DFT results

- Pt(MeCp)Me3 adsorbed on hydroxylated monoclinic ZrO2(-111), with 4.5 bridging OH per nm², coverage 0.75 per nm², intact: r²SCAN+rVV10 shortest bond from adsorbate C to surface Zr 2.87 Å, largest change in Pt-C bond length on adsorption 0.020 Å, largest change in C-C bond length on adsorption 0.016 Å